DFT results

α-cristobalite SiO2(101) with 4.9 single silanols per nm², band of the O-H stretch of hydrogen-bonded OH bonded to Si (the higher in wavenumber of 2 such; one mode per cell) at the reacting site after the step O-Ru(C5H5)(CO)2* + H2O → O-Ru(OH)(CO)2* + CpH (earlier: RuCpEt(CO)2 binds at O-H and loses Et as C2H6), 1.6 nm² cell by rev-vdW-DF2 (remark: not checked against measurements; the product may have lower forms) -> infrared intensity (per cell, field normal to the surface) 0.1 km/mol